Crystal, Symmetry, System, Functional, Remark, Result
a-InZnO (In:Zn = 1:5), -, "Zn atom (bonded to 4 O; 3.60 Å from the defect) at interstitial H (charge -1; as H on metal; nearest metals Zn at 1.7 Å, Zn at 1.7 Å, Zn at 2.6 Å, In at 2.6 Å and In at 3.3 Å)", DFT (r2SCAN), "such values missed their lab check; a learned potential made the glass; usually not the lowest form at this charge; the sign means little, as η is near 1", quadrupole coupling C_Q of ⁶⁷Zn -14.8 MHz; field-gradient asymmetry η 0.98
water attack on cluster-modeled SiO2 (Si(OSiH3)(OH)2-OSiH3) with Si-O bond rupture in aqueous solution, -, "2 additional explicit water molecules, pure water, associative pathway, not the lowest one found", r²SCAN-D4/SMD//B3LYP-D4, this method missed its lab check, Gibbs energy barrier at 25 °C (largest rise from the reactants or any minimum reached first) 76.3 kJ/mol
bare (0001) β-Si3N4, -, "O atom (in C12H9Co2O6; bonded to C, and to Si of the surface; O-C 1.23 Å, O-surface Si 1.74 Å) of reacted dicobalt hexacarbonyl tert-butylacetylene (split into C12H9Co2O6 (on N and Si) and H (on N)), surface coverage 0.67 nm⁻²", r²SCAN on r²SCAN+rVV10 geometries, "the surface is metastable, as it has a lower form; other products may be lower", "Bader charge of O (ground state) -1.38 e; Bader charge of O (with the core hole, counting its charge) -0.85 e; adsorbate's gain of Bader electrons with the core hole (which overstates the charge transfer) 0.23"
a-InZnO (In:Zn = 5:1), -, "O atom (neighbours Zn at 1.99 Å (which has 4 O), In at 2.11 Å (6 O), In at 2.12 Å (5 O); 3.23 Å from the defect) at an O vacancy (charge 0; the missing O was bonded to 3 In and 1 Zn; nearest metals In at 2.0 Å, In at 2.2 Å, In at 2.5 Å, Zn at 3.3 Å and In at 3.5 Å), 1 eV smearing, energy calibration from the experimental ZnO peak position", r²SCAN with half a core hole, such values missed their lab check; a learned potential made the glass; it may ionize in a larger cell, onset of the O K-edge absorption (where the cross-section reaches 0.25 Mb) 531.00 eV; centroid of the O K-edge absorption (over 528 to 548 eV) 538.36 eV; peak energy of the O K-edge absorption (1st of 4 peaks) 533.0 eV; peak energy of the O K-edge absorption (2nd of 4 peaks) 538.3 eV; peak energy of the O K-edge absorption (3rd of 4 peaks) 542.3 eV; peak energy of the O K-edge absorption (4th of 4 peaks) 544.4 eV
beta-Ga2O3, -, "Se_{O} center, O site type: 4 × Ga at mean 2.01 Å, spin polarization 0 μB at q = +4 and 1 μB at q = +3, metastable minimum used for q = +3", DFT (r2SCAN), it has rearranged away from the named sites; one charge is never the lowest (negative U); an unsure charge correction; from an extrapolated curve; such values missed their lab check, "relaxation energy (charge +3, from the geometry of charge +4) 1.90 eV; Huang Rhys factor (charge +3, from the geometry of charge +4) 48"
protonolysis reaction SiCl4(g) + HBr(g) → SiBrCl3(g) + HCl(g), -, -, ωB97X-D3(BJ), -, Si-Cl distance (reacting bond in the first reactant) 2.02 Å; Si-Cl Mayer bond order (reacting bond in the first reactant) 1.25; Hirshfeld charge on the Si in the first reactant 0.34 e; H-Br distance (reacting bond in the second reactant) 1.42 Å; H-Br Mayer bond order (reacting bond in the second reactant) 0.99
near-interface V_O–F defect in the m-HfO2(001)/a-SiO2 stack, -, at a depth of 0.7 Å in monoclinic HfO2 from interface 1, HISS, one site in one model; not checked against measurements, "passivation reaction energy (negative if exothermic) exchanging atoms with F2 molecules (Fermi level at mid-gap of monoclinic HfO2) -5.12 eV; passivation reaction energy (negative if exothermic) from HF, releasing 1/2 H2 (Fermi level at mid-gap of monoclinic HfO2) -2.08 eV"
ZnS in the cubic F-43m structure with 1.56% of the Zn atoms replaced by Al (4.0×10²⁰ cm⁻³), -, "periodic neutral impurities, r2SCAN lattice of the undoped host, spin-orbit coupling neglected", LAK on r²SCAN geometries, not checked against measurements, Fermi level above the conduction band edge (undoped host with as many electrons in jellium) 0.680 eV
vertically stacked bilayer of PtSSe over HfS2 (PtSSe ordered S-Pt-Se from below) in AbC CbA stacking, -, "registry given bottom first, anions in caps, strained to a shared lattice constant a", rev-vdW-DF2, not checked against measurements; sensitive to the choice of valence shells, energy relative to AbC AcB stacking 78.78 meV per unit cell; interlayer spacing between the facing atomic planes 3.526 Å
4H-SiC, P63mc, "Ru on Si's site, 4H polytype, hexagonal (h) Si site, charge +1, 1 unpaired electron, no free-carrier scattering, averaged over directions", PBEsol (partly with r²SCAN force constants) + T-matrix and Boltzmann transport, "the same calculation in r2SCAN missed its lab check on dopants that give free carriers; the defect's scattering is probably a little low; leaves out scattering by the defect's spin or reorientation; rough, as its electronic state depends on the k-points; the force constants are rough; sensitive to a small gap between the defect's levels", threshold defect concentration (lowering the lattice thermal conductivity at 300 K by 10%) 1.1e+18 cm⁻³; threshold defect concentration (lowering the lattice thermal conductivity at 300 K by 50%) 3.8e+19 cm⁻³
amorphous In-Ga oxide (In:Ga = 1:5), -, "O atom (bonded to 1 In and 2 Ga at 1.84 to 2.19 Å), defect-free, quenched sample 8", r²SCAN with semicore states, such values missed their lab check; a learned potential made the glass, quadrupole coupling C_Q of ¹⁷O 5.54 MHz
aqueous cleavage of the Si-Sb bond of Si(OH)3-SbH2 (a cluster model of antimony-doped silicon) by F⁻, -, "associative attack at 1 molar etchant, with 3 more water molecules included explicitly", B3LYP-D4/C-PCM, this method missed its lab check, Gibbs energy rise at 25 °C (between the two points that set ωB97M-V's barrier) 52.8 kJ/mol
baddeleyite-type HfO2, -, "Lu_{Hf}–Zr_{Hf} pair, charge +1, spin 1, about C1 symmetry, nucleus: O with 2 Hf at 2.11 to 2.27 Å and 1 Lu at 2.25 Å, with the most spin", hybrid DFT (HSE06), -, net p spin on the atom (in its PAW sphere) 0.646 electrons
IrAl, No. 221, "decohesion between adjacent (111) planes, stepped cut, 4.23 × 7.33 Å cell", r²SCAN+rVV10 on r²SCAN geometries, not checked against measurements; r2SCAN probably overstates the clean faces' magnetism, "relaxed work of separation (both faces together, for the lowest structure found in r2SCAN) 5.60 J/m²"
hexagonal wurtzite ZnO(0001) slab between the N-terminated (111) surfaces of two TiN electrodes shorted together, -, "8-cation-layer monodomain film, rock-salt TiN electrodes strained to match it", PBEsol with a finer k-mesh on r²SCAN+rVV10 geometries, the same calculation in r2SCAN+rVV10 missed its lab check; an electrode reconstructed; an interface reacted; a band edge may be pinned at the Fermi level; includes any change in the interface's bonding, change in the electron barrier on polarization switching (pointing away from the electrode minus toward it) 0.30 eV
the reaction Co(tmeda)Cl2* + Zn* → Co(tmeda)Cl* + ZnCl* on Co(0001), -, tmeda: tetramethylethylenediamine, optB88-vdW//rev-vdW-DF2, this method puts whole depositions too far uphill; a bond is so stretched that an adsorbate may be little more than its pieces; a pose with a barely broken bond is lower, reaction energy (each species adsorbed separately) 0.23 eV
"hydroxylated α-cristobalite SiO2(101) (single silanols, 4.9 OH/nm²)", -, "band of the bend of OH bonded to Si (mixed with the Si-O stretch of OH bonded to Si; motion of the slab's own bonds; the higher in wavenumber of 2 such; one mode per cell) at the reacting site before the step O-MoOCl3* + NH3 → O-MoOCl2(NH2)* + HCl (earlier: MoOCl4 binds at O-H and loses Cl as HCl), 1.6 nm² surface cell", r²SCAN+rVV10, such values missed their lab check in r2SCAN+rVV10, harmonic wavenumber 949 cm-1
m-ZrO2, -, "Ti_{Zr}–V_{O} pair, energetically preferred configuration in each charge state", hybrid DFT (HSE06), not checked against measurements, "relaxation volume (charge +1, Fermi level at the valence band top) -3.5 Å³; relaxation volume (charge +1, Fermi level at the conduction band bottom) -4.1 Å³"
a bilayer of GaSe-type In2SSe (S-In-In-Se from the bottom) on InSe in AbbA CbbC stacking, -, "sites lettered from the bottom, anions in capitals, strained to a common lattice", rev-vdW-DF2 with spin-orbit coupling, not checked against measurements, valence band maximum relative to the vacuum above (at 0.15 of the way from Γ to K) -5.752 eV; share of the valence band maximum on layer 1 from the bottom 59 %; share of the valence band maximum on layer 2 from the bottom 41 %; conduction band minimum relative to the vacuum above (at Γ) -4.828 eV; share of the conduction band minimum on layer 1 from the bottom 28 %; share of the conduction band minimum on layer 2 from the bottom 72 %
amorphous In-Zn oxide (In:Zn = 1:1), -, "O atom (bonded to 1 In and 3 Zn; 3.41 Å from the defect) at an O vacancy holding one H (charge +1; as H on metal; the missing O was bonded to 1 In and 3 Zn; nearest metals Zn at 2.0 Å, In at 2.2 Å, Zn at 2.3 Å, In at 3.0 Å and Zn at 3.1 Å)", DFT (r2SCAN), "not checked against measurements; a learned potential made the glass; includes a lasting rearrangement of the glass; without the cell's charged background, about 0.2 eV higher per unit of positive charge; with the core hole its sign may differ", initial-state O 1s binding-energy shift (relative to its element's mean in the defect-free film) -0.13 eV; initial-state O 1s binding-energy shift (relative to the same atom without the defect) 0.07 eV
WC, P-6m2, "WC-type structure, under a constant hydrostatic pressure of 4 GPa, in tension along [2-1-10], other stresses relaxed, stress and strain counted from the hydrostatic state", DFT-PBEsol, not checked against measurements, ideal tensile strength (first peak of the true stress) 67.9 GPa; engineering tensile strain at the peak stress 22.5 %
V_P near the interface of an Al2O3 layer on the In-terminated InP(001) surface, -, "2.0 Å into the InP from interface 1, the upper cation-terminated (001) face of InP against Al2O3, at a site bonded to 4 In, Fermi level at the VBM of InP, against black P", DFT (r2SCAN), one site in one model; not checked against measurements, formation energy (charge +3) 1.67 eV; formation energy (charge +2) 1.92 eV
Hf0.5Zr0.5O2/SiO2 gate stack on Si(001), -, O atom (bonded to 3 Zr at 2.04 to 2.48 Å; 2.4 Å from the defect's centre; 3.7 Å into the amorphous Hf0.5Zr0.5O2 from the SiO2/Hf0.5Zr0.5O2 interface nearest the channel's lower face) at an O vacancy (charge 0; 2.8 Å into the amorphous Hf0.5Zr0.5O2 from the SiO2/Hf0.5Zr0.5O2 interface nearest the channel's lower face) in a stack, PBEsol ΔSCF on HSE06 geometries, "atoms' shifts narrowly missed their lab check; one small model of the interface; without the defect, a final state kept from drawing electrons into an empty level; a final state kept from drawing electrons into an empty level", core-level O 1s binding-energy shift (relative to the same atom without the defect) -0.05 eV; initial-state part of the O 1s shift (relative to the same atom without the defect) 0.03 eV; final-state (screening) part of the O 1s shift (relative to the same atom without the defect) -0.08 eV
a-InGaO (In:Ga = 1:1), -, "12 O atoms (those within 4 Å of the defect) at an O vacancy (charge +2; the missing O was bonded to 1 In and 2 Ga; nearest metals In at 2.2 Å, Ga at 2.4 Å, Ga at 2.8 Å, In at 2.9 Å and In at 3.4 Å)", DFT (r2SCAN), "not checked against measurements; a learned potential made the glass; includes a lasting rearrangement of the glass; without the cell's charged background, about 0.2 eV higher per unit of positive charge", mean initial-state O 1s binding-energy shift (relative to the same atoms without the defect) 0.20 eV
c-Si, -, "Ga_{Si}–Te_{Si} pair, charge 0, spin 1/2, about C3v symmetry, nucleus: Si with 4 Si at 2.35 to 2.36 Å, 3.65 Å from the atom with the most spin, mean of 6 alike", r²SCAN on HSE06 geometries, the cell is far too small for this state; sensitive to the k-mesh; the isotropic part lacks core polarization, isotropic ²⁹Si hyperfine coupling a -10.4 MHz; axial ²⁹Si hyperfine coupling b (A∥ = a + 2b) -0.52 MHz
Al-O bond breaking by aqueous HF/H3O⁺ etchant in the Al(OH)2(H2O)-OSi(OH)3 cluster model of Al silicate, -, "reactants plus 3 explicit H2O, preformed etchant complex conc. 1 M, incoming group attaches to the metal first", ωB97M-V/SMD//B3LYP-D4, "this method missed its lab check; includes the metal's uptake of water; the metal may hold too few waters; forms with a further bridge, which can be much lower, were left out", Gibbs energy of the product complex relative to the separated reactants (25 °C) -77.2 kJ/mol
Mo, No. 229, "Ru–Ru solute pair (both atoms on Mo lattice sites), supercell of 108 sites, pair 2.92 Å apart on sites 2.73 Å apart, no host atom adjacent to both", RPBE on rescaled r²SCAN geometries, the same calculation in r2SCAN missed its lab check on indium's pairs in Cu and Ag, binding energy (positive if they attract) 0.113 eV
F on N's site with added H near the interface of Al2O3 on GaN(0001), -, "4.7 Å deep in GaN, interface 1, Ga-face (0001) GaN/Al2O3", DFT (r2SCAN), one site in one model; not checked against measurements, passivation reaction energy (negative if exothermic) exchanging atoms with H2 molecules (Fermi level at mid-gap of GaN) 0.56 eV
the aqueous equilibrium [Sr(NH2OH)(H2O)7]²⁺ ⇌ [Sr(NH2OH)(OH)(H2O)6]⁺ + H⁺, -, "ligand, in any protonation state: hydroxylamine", r²SCAN-D4/SMD//B3LYP-D4 with no outer waters and a literature proton hydration energy, the same calculation in ωB97M-V/SMD missed its lab check; the method's mean absolute error on like measurements is 4.0 log units, pKa at 25 °C 12.4
a-InZnO (In:Zn = 1:2), -, "O atom (bonded to 2 In and 2 Zn at 1.95 to 2.51 Å), quenched structure 6, no defects", r²SCAN with semicore states, "such values missed their lab check; a learned potential made the glass; the sign means little, as η is near 1", quadrupole coupling C_Q of ¹⁷O 2.87 MHz
"Br-substituted C54-TiSi2(131) (one Ti site, 4.6 Å below the Si/Ti-terminated surface)", -, "shortest axis a, longest axis c, bromine relaxes out of the lattice site", rev-vdW-DF2, "a host atom moved far off its site; metastable, as a structure with a displaced host atom lies lower", height of Br above the clean surface's top atoms -3.80 Å; displacement of Br from the lattice site 1.04 Å; distance from Br to the nearest Si 2.52 Å; distance from Br to the nearest Ti 2.62 Å; Bader charge of Br -0.65 e; largest displacement of a host atom 1.28 Å
amorphous In-Ga-Zn oxide (In:Ga:Zn = 1:3:6), -, "O atom (bonded to 2 Ga and 2 Zn; to 1 Ga and 3 Zn without the defect; 3.92 Å from the defect) at an O vacancy (charge +2; the missing O was bonded to 1 Ga and 3 Zn; nearest metals Zn at 2.0 Å, Zn at 2.0 Å, Ga at 2.2 Å, Zn at 2.8 Å and Ga at 3.0 Å)", DFT (r2SCAN), "not checked against measurements; a learned potential made the glass; includes a lasting rearrangement of the glass; without the cell's charged background, about 0.2 eV higher per unit of positive charge; with the core hole its sign may differ", initial-state O 1s binding-energy shift (relative to its element's mean in the defect-free film) 0.74 eV; initial-state O 1s binding-energy shift (relative to the same atom without the defect) 0.45 eV